Calculated properties

Formula, Symmetry, Functional, Density of electronic states g(E) within roughly 0.4 eV on either side of the Fermi level [states/eV per atom]
Rh2Ni2AsP, "P4mm, tetragonal", MN12-SX, 0.103